Simulation summary

Q: What does DFT (r2SCAN) give for HfMoNiB2 (Imm2)?
A: The crystal density is 10.60 g/cc, the signed distance to the hull of all other phases (positive above) is 91 meV/atom, the E_coh is 6.42 eV atom⁻¹ and the Fermi-level density of states is 0.47 per eV per atom.

Task: estimate the r²SCAN+rVV10 with HSE06 band edges result for I4/mcm Mo2B(101) on F-43m BAs(110) (remark: this method failed a lab check: a barrier's change between two metals on one substrate).
Answer: n-SBH 1.30 eV and p-SBH 0.458 eV

Q: What does r²SCAN+rVV10 with HSE06 band edges give for lithium iodide (100) grown on silver thioarsenite (11-20)?
A: The valence-band offset (film minus the substrate) is -0.921 eV and the conduction-band offset (film minus the substrate) is 2.27 eV.

Q: What does r²SCAN+rVV10 with HSE06 band edges give for strontium titanate (100) grown on strontium bismuth tantalate (100)?
A: The valence-band offset (film minus the substrate) is 0.120 eV and the conduction-band offset (film minus the substrate) is -0.280 eV.